DFT results

Compound; Case; Functional; Remark; Minimum bond distance r_min(O–Zr) [Å]; max. O-Zr bond distance [Å]; Substrate–adsorbate bond distance d(O–C) [Å]
ZrO₂(1̄11) (monoclinic, clean surface); "surface O atom (bonded to 2 Zr, and to C of the adsorbate; level with the adsorbate-free surface's top heavy atom) beside intact adsorbed dicobalt hexacarbonyl tert-butylacetylene, coverage 0.75 per nm²"; r2SCAN+rVV10; at best metastable, as a reacted form is lower; 2.13; 2.30; 1.32